We ran r2SCAN on an O atom (bonded to 2 Ga and 1 Zn; 2.93 Å from the defect) at interstitial H (charge -1; as a hydroxyl; nearest metals Ga at 2.3 Å, Zn at 2.4 Å, Zn at 2.7 Å, In at 2.8 Å and Ga at 2.8 Å) in amorphous In-Ga-Zn oxide (In:Ga:Zn = 1:3:2) (remark: not checked against measurements; a learned potential made the glass; metals trap two of the electrons, and in HSE06 such forms are almost never as stable as charge +1; includes a lasting rearrangement of the glass; without the cell's charged background, about 0.2 eV higher per unit of positive charge; with the core hole its sign may differ) and found that its initial-state ΔBE(O 1s) vs. the O mean in the defect-free film is 0.22 eV and its initial-state ΔBE(O 1s) vs. the same atom without the defect is -0.03 eV.
When the reactant complex of the gas-phase protolysis TaHCp2Cl2 + HCl → TaCp2Cl3 + H2 (spin singlet) is calculated with r2SCAN-D4//ωB97X-D3(BJ) (remark: not checked against measurements), the ΔH(298 K) relative to separated reactants is -38.0 kJ mol⁻¹.
When a surface Zn atom (bonded to 2 F and O, and to Cl of the adsorbate; 1.4 Å below the adsorbate-free surface's top heavy atom) beside intact adsorbed HfCl4 on fluorinated wurtzite ZnO(10-10) with 11.9 F per nm² (0.75 nm⁻² coverage) is calculated with PBEsol ΔSCF on r2SCAN+rVV10 geometries (remark: its lab check passed, but had no case like this; the surface is metastable, as it has a lower form; at best metastable, as a reacted form is lower; a bond of the surface opens), the EB(Zn 2p3/2) − EB(substrate Zn 2p3/2) is 1.10 eV.
When N_O in magnesium oxide (MgO) [Fm-3m] (defect charge +1, spin magnetic moment 2 μB) is calculated with PBEsol (partly with r2SCAN force constants) + T-matrix (remark: not checked against measurements; the defect's scattering is probably a little low; a charged defect's resonance can depend on the cell's size; leaves out scattering by the defect's spin or reorientation; sensitive to a small gap between the defect's levels), the lowest phonon resonance frequency (sharp or broad resonance) in the scattering phase shifts is 3.4 THz.
When an O atom (bonded to H and C; donating an H bond to O) of intact adsorbed acetic acid on bare Cu2O(111) (coverage 0.81 per nm²) is calculated with r2SCAN ΔSCF on r2SCAN+rVV10 geometries (remark: its lab check passed, but had no case like this; another termination may be more stable; the surface is metastable, as it has a lower form; includes a rearrangement of the slab; less sure, as electrons probably drifted into a level that the hole pulls down), the BE(O 1s) relative to E_vac of the surface prior to adsorption (single-line experimental calibration) is 538.57 eV, the EB(O 1s) − EB(substrate O 1s) is 2.84 eV and the final-state contribution to the O 1s core-level shift relative to the substrate peak is 2.08 eV.
We ran DD-PBE0 on HSE06 geometries on the (S_N + V_Ga) complex in wurtzite gallium nitride (charge 0, spin 1, about C1 symmetry, nucleus: Ga with 4 N at 1.92 to 1.95 Å, 1.94 Å from the atom with the most spin) and found that its ⁶⁹Ga quadrupolar coupling constant CQ is 12.3 MHz and its spin density integrated over the atom's Voronoi cell is -0.003 electrons.
When an O atom (bonded to 2 In, 1 Ga and 1 Zn; to 2 In and 1 Ga without the defect; 3.72 Å from the defect) at interstitial H (charge +1; as a hydroxyl; nearest metals Ga at 2.4 Å, Ga at 2.5 Å, Ga at 2.6 Å, In at 2.8 Å and Zn at 2.8 Å) in amorphous phase of In-Ga-Zn-O with 2:3:1 cation stoichiometry is calculated with r2SCAN (remark: such values missed their lab check; a learned potential made the glass), the oxygen-17 quadrupolar coupling C_Q is 3.86 MHz and the quadrupolar asymmetry is 0.71.
When an isolated In atom adsorbed at the B-type ledge of Ag(111) (triangular microfacet geometry) is calculated with RPBE (remark: the same calculation in r2SCAN+rVV10 missed its lab check on barriers), the diffusion barrier for hops on the terrace above the step is 0.029 eV, the step-edge diffusion barrier (hopping along the step's foot) is 0.159 eV, the step-descent barrier by hopping, from the upper step edge is 0.222 eV, the EES (hopping), descent saddle relative to terrace saddle is 0.187 eV, the descent saddle-point energy for the exchange mechanism, relative to the upper-edge adsorption site is 0.099 eV and the ΔEES for the exchange mechanism, ETS(descent) − ETS(terrace) is 0.063 eV.
When the (Ga_Ti + V_O) complex in rutile titanium dioxide [P42/mnm] (charge +2, spin 1/2, about C1 symmetry, nucleus: O with 2 Ti at 1.90 to 2.01 Å and 1 Ga at 1.95 Å, 2.68 Å from the atom with the most spin) is calculated with HSE06, the smallest-magnitude principal value of the ¹⁷O hyperfine tensor is 0.04 MHz, the principal component of A(¹⁷O) with the second-largest magnitude is -0.23 MHz, the principal component of A(¹⁷O) with the largest absolute value is -10.8 MHz and the core-polarisation term of the isotropic ¹⁷O HFCC is 2.62 MHz.
We ran r2SCAN+rVV10 on the reaction MoF6 → MoF5* + F* (dissociative adsorption) on clean Cu(111) (lateral cell area of 0.88 nm²) (remark: its electronic state is in doubt) and found that its transition-state interatomic distance of the Mo–F bond broken in the reaction is 2.67 angstrom and its lower bound on the magnitude of the imaginary frequency at the transition state is 76 cm^-1.
We ran HSE06 ΔSCF on r2SCAN geometries on the (Be_Ga + Li_i) complex in zinc blende gallium arsenide [F-43m] (charge 0, atom: Be with 4 As at 2.24 to 2.35 Å and 1 Li at 2.41 Å, part of the defect) (remark: such values missed their lab check, which had only other elements; one k-point can split like atoms by about 0.3 eV) and found that its Be 1s binding energy minus that of beryllium substituting for gallium in charge state -1 is 0.46 eV.
When the (Y_La + Y_La) complex in hexagonal lanthana [P-3m1] (ground-state configuration in each charge state) is calculated with r2SCAN (remark: its two charges lie on unlike sites or axes; one charge would lose its carrier to a band; not checked against measurements), the (+/0) donor level above the valence band is -0.05 eV, the linear pressure coefficient of ε(+1/0) − E_VBM is -18 meV/GPa and the pressure coefficient of the energy separation from the (+1/0) level up to the CBM is 19 meV/GPa.
We ran r2SCAN on the (111) face of aluminum antimonide (AlSb) [F-43m] (complementary Al and Sb terminations from cleaving a 2.67 Å interplanar gap, 21.4 Å slab, geometry optimized with 1×1 periodicity) (remark: the clean faces are a reconstruction, which may need heat to form; may depend on the slab's thickness) and found that its vacuum work function (on the side cut with Al outermost) is 4.20 eV and its vacuum work function (on the side cut with Sb outermost) is 5.00 eV.
When the band of the Hf-Cl stretch of Cl bonded to Hf (mixed with the motion of the slab's own bonds; 2 modes per cell) at the reacting site before the step HfCl3* → HfCl2* + Cl* (earlier: HfCl4 dissociates at its bond to Cl) on (0001)-oriented α-Al2O3 with a bare surface (A_cell = 1.4 nm²) is calculated with PBEsol (remark: not checked against measurements; other bonds also changed, which the equation doesn't show; less sure, as it couples to atoms that were held), the IR intensity per cell with the field normal to the surface is 27 km/mol.
We ran PBEsol ΔSCF on r2SCAN+rVV10 geometries on an S atom (bonded to 2 C, and to Hf of the surface) of intact adsorbed thiophene on HfO2(-111) (monoclinic, clean surface) (0.76 nm⁻² coverage) (remark: not checked against measurements) and found that its core-level S 2p3/2 binding-energy shift (relative to S bonded to 2 C in gaseous thiophene) is -0.20 eV.
We ran HISS on S on As's site with added H near the interface of Al2O3 on As-terminated In0.5Ga0.5As(001) (4.0 Å deep in In0.5Ga0.5As, interface 1, top As-terminated In0.5Ga0.5As(001)/Al2O3 interface) (remark: one site in one model; its depth differs with its charge; not checked against measurements) and found that its binding energy (BE) relative to gas-phase atomic H (EF − E_VBM = 0 in In0.5Ga0.5As, positive means bound) is 1.95 eV.
We ran r2SCAN+rVV10//rev-vdW-DF2 on N(CH3)2* on Al-terminated Ni2Al3(10-11) (remark: the same calculation in rev-vdW-DF2 missed its lab check) and found that its E_f [CH4(g)/NH3(g)/H2(g) reference] is 0.50 eV.
We ran optB88-vdW//rev-vdW-DF2 on the reaction HI* → H* + I* on Ru(0001) precovered with 2.9 tmm per nm² (1.02 nm² cell, tmm: trimethylenemethane) (remark: not checked against measurements) and found that its reaction energy with each species adsorbed separately is -2.05 eV.
We ran HSE06 + one-dimensional multiphonon theory on F on O's site next to Li on Zn's site in InGaZnO4 [P2/m] (with its cations ordered, on the O site with 3 In + 1 Zn neighbours at a mean 2.12 Å, net spin 2 μB at charge +2 and 1 μB at charge +1) (remark: one charge would lose its carrier to a band; from an extrapolated curve; such values missed their lab check badly, and real capture can be far faster) and found that its direct nonradiative multiphonon hole capture cross section at T = 300 K, initial charge state +1 is 3.8e-23 cm², its direct nonradiative multiphonon hole capture cross section at T = 450 K, initial charge state +1 is 2.8e-21 cm², its hole trapping coefficient at 300 K via direct multiphonon emission, trap charge state +1 prior to capture is 3.1e-16 cm³/s and its Ea(σp) near 300 K, q = +1 before capture is 0.32 eV.
We ran PBE0-D3(BJ)/SMD//B3LYP-D4 on the aqueous oxidation of the Si-Ge bond of SiF3-Ge(GeH3)3 (a cluster model of SiGe) by HO2⁻ (3 further explicit waters, etchant at 1 mol/L, an alternative to the lowest path found, multistep oxidation) (remark: this method missed its lab check; rough, as a constrained structure stands in for a saddle; ωB97M-V's barriers for Ge and SiGe are far above those from measured etch rates) and found that its maximum Gibbs energy rise from the reactants or any minimum to a later transition state at 25 °C is 54.5 kJ mol⁻¹.
When the reaction YCl2* + F* + HCl(g) → YCl3* + HF(g) at the added Y atom (originally bonded to 6 F) on YF3(010) with an extra YF3 formula unit (A = 1.66 nm² per surface cell) is calculated with HSE06-D3(BJ)//r2SCAN+rVV10 (remark: not checked against measurements; a state may be metastable), the ligand-uptake reaction energy is 0.15 eV.
When H* on Al-terminated Al3Ta(110) with N(CH3)2* preadsorbed at a coverage of 3.6 nm⁻² (lateral cell area: 1.4 nm²) is calculated with rev-vdW-DF2, the total net Bader charge summed over the adsorbate atoms is -0.66 e, the work function shift upon adsorption is -0.05 eV and the highest adsorbate normal-mode frequency (harmonic approximation) is 1689 cm^-1.
When the dissociation of adsorbed CHCHCCHO into adsorbed CHCHCCO and H on Ir(100) is calculated with optB88-vdW//rev-vdW-DF2 (remark: not checked against measurements), the reaction energy with each species adsorbed separately is 0.10 eV.
When an O atom (bonded to 1 In and 2 Ga; 2.53 Å from the defect) at interstitial H (charge -1; as H on metal; nearest metals Zn at 1.7 Å, Ga at 1.8 Å, In at 2.6 Å, Ga at 3.0 Å and Zn at 3.0 Å) in amorphous phase of In-Ga-Zn-O with 2:1:3 cation stoichiometry is calculated with HSE06 on r2SCAN geometries (remark: such values missed their lab check; a learned potential made the glass; usually not the lowest form at this charge), the oxygen-17 quadrupolar coupling C_Q is 4.63 MHz.
We ran r2SCAN on an O atom (bonded to 1 In and 2 Ga at 1.82 to 2.12 Å) (the lower in coupling of 2 such) in a-InGaO (In:Ga = 1:2) (sample 6, generated by quenching, no defect introduced) (remark: such values missed their lab check; a learned potential made the glass) and found that its oxygen-17 quadrupolar coupling C_Q is 5.04 MHz and its quadrupolar asymmetry is 0.52.
We ran r2SCAN with HSE06 band edges on Ta on Ga's site in Ga7AlAs8 [F-43m] (an ordered alloy, on the 4a site with 4 As neighbours at a mean 2.46 Å) and found that its lowest thermodynamically stable charge state is 0.00 e.
When the reaction NH3* → NH2* + H* on Mo(321) precovered with 7.2 Br per nm² (1.11 nm² cell) is calculated with optB88-vdW//rev-vdW-DF2 (remark: the same calculation in rev-vdW-DF2 missed its lab check on clean surfaces' barriers), the activation energy from the adsorbed reactant is 0.97 eV, the reverse reaction barrier with respect to separately adsorbed products is 1.81 eV and the transition-state energy relative to that on the clean surface, both referenced to the gas phase is 0.38 eV.
We ran r2SCAN+rVV10 on the reaction Ga(C2H5)2* → GaH(C2H5)* + C2H4(g) (β-hydride elimination; the group's β H atom goes to the Ga atom that bore the alkyl) at the two atoms of one dimer (Ge-Ga(C2H5)2 and Ge-H) on otherwise H-covered Si(001)-2×1, with its top layer of Ge (lateral cell size 2.36 nm²) (remark: its k-points omit Γ, so the gap may be too wide) and found that its position of the slab's highest filled level on the vacuum scale prior to the reaction step is -5.09 eV, its lowest unoccupied energy level of the starting slab with respect to vacuum is -3.07 eV and its energy of the slab's highest occupied state with respect to vacuum after reaction and desorption of any gaseous byproduct is -5.18 eV.
When hydrogen-assisted abstraction Rh(CH2CHCH2)(CO)2* + H* → Rh(CO)2* + CH3CHCH2* on Rh(111) precovered with 9.9 H per nm² (lateral cell area: 1.01 nm²) is calculated with rev-vdW-DF2 (remark: the saddle has no imaginary mode on a rigid slab; the barrier may be too low, as DFT didn't follow the whole path; DFT didn't follow the whole path; the saddle is mainly another motion than the bond's breaking), the Rh–C distance in the transition state, breaking bond is 3.03 angstrom, the C···H distance in the TS geometry (bond making) is 1.10 angstrom, the net charge on the adsorbate at the saddle point (Bader partitioning) is -0.14 e and the change in forward activation energy on including zero-point energy is 0.07 eV.
We ran LC-ωPBE-D3(BJ)/SMD//B3LYP-D4 on the aqueous cleavage of the Si-O bond of Si(OH)2-O in the ring Si(OH)2O(SiH2O)3 (a cluster model of SiO2) by two HF (1 M pre-complexed etchant, +3 explicit H2O, associative route) (remark: this method missed its lab check) and found that its Gibbs free energy of the reactant complex relative to the separated reactants at 25 °C is 28.3 kJ mol⁻¹, its ΔG‡(TS1) vs. separated reactants (Si–F formation, 25 °C) is 56.9 kJ mol⁻¹, its ΔG for forming the first intermediate, an adduct, from the separate reactants at 25 °C is 49.7 kJ mol⁻¹, its free energy of intermediate 2 (an adduct) with respect to the isolated reactants at 25 °C is 22.3 kJ mol⁻¹, its G(TS3) − G(separated reactants) at 25 °C for Si–O bond breaking with 4 H transfers is 51.8 kJ mol⁻¹ and its G(product complex) − G(separated reactants) at 25 °C is 17.1 kJ mol⁻¹.
We ran transition-state theory on r2SCAN+rVV10 on the reaction Si-O + HBr → Si-Br + H-O of one molecule with one Si-O bond in amorphous HfSiO4 (at one 1.62 Å bond picked as typical, with the attacked Si bonded to 4 O, and the leaving O to 2 Si at an angle of 138° to the bond) (remark: not checked against measurements; a learned potential made the glass; rough, as the saddle's unstable mode wasn't resolved; no tunnelling or back reaction) and found that its log10 of the pre-exponential factor in s⁻¹ at 25 °C, including the zero-point contribution is 11.8, its log10 of the pre-exponential factor in s⁻¹ at 400 °C, including the zero-point contribution is 11.9 and its log10 of the pre-exponential factor in s⁻¹ at 900 °C, including the zero-point contribution is 11.9.
When a Ti vacancy in a stack of amorphous Ta2O5 between TiN(001) electrodes with 5.2 more O per nm² (electrode termination layer at interface 1, bonded to 5 N and 1 O atoms, sheet density 8.6×10¹³/cm²) is calculated with LAK (remark: one site in one model; only its sign was checked against measurements), the electron Schottky barrier shift (positive if the effective work function rises) is 0.00 eV.